Computed values

When Ru substituting for Rh (site 2 of 5) in CrFeRh14 in P4/mmm (1 in 28) is calculated with r²SCAN, the length of lattice vector a is 5.360 Å, the lattice constant c is 7.587 Å, the mean distance between the dopant and its 12 nearest neighbours is 2.676 Å and the change in average atomic volume is 0.006 %.
We ran r²SCAN on Ti₃V₂C₅ in No. 12 and found that its length of lattice vector a is 9.504 Å, its b is 4.249 Å, its lattice constant c is 6.717 Å, its density ρ is 5.287 g/cc, its mean distance to the closest neighbouring atom is 2.108 Å and its conventional-cell β is 135.0 deg.
We ran r²SCAN on Ga₃BNP₃ in No. 38 and found that its length of lattice vector a is 3.500 Å, its b is 7.101 Å and its lattice constant c is 10.07 Å.
We ran r²SCAN on ordered Hf₁.₅Ti₁.₅CN₂ in No. 156 and found that its length of lattice vector a is 3.137 Å and its lattice constant c is 15.28 Å.
When I substituting for Br in a sheet of YFBr2 (1 in 18) is calculated with HSE, the length of lattice vector a is 4.134 Å, the b is 4.320 Å, the vertical height h between the lowest and highest atoms is 4.168 Å, the mean distance between the dopant and its 2 nearest neighbours is 3.044 Å and the relative variation of the area per atom is 0.274 %.
When Ag2CuSnS4 in I-4 is calculated with r²SCAN, the length of lattice vector a is 5.710 Å and the lattice constant c is 10.89 Å.
We ran GGA-PBEsol on ScAuOSe in P21 and found that its length of lattice vector a is 5.426 Å, its b is 5.416 Å and its lattice constant c is 10.53 Å.
In the lab, KCu4S3 (P4/mmm) shows a = 3.908, c = 9.28 Å (KCu4S3 type, single crystal, X-ray diffraction). When KCu₄S₃ in No. 123 is calculated with GGA-PBEsol, the length of lattice vector a is 3.812 Å and the lattice constant c is 9.192 Å.